Calculated properties

Compound	Method	Remark	Barrier height from the separately adsorbed reactants [eV]
reaction Rh(EtCp)* + O* → Rh(cyclo[C(CHCH3)CHCHCHCH])* + OH* on Rh(100)	r²SCAN+rVV10//rev-vdW-DF2	the same calculation in rev-vdW-DF2 missed its lab check; the barrier may be too low, as DFT didn't follow the whole path	1.00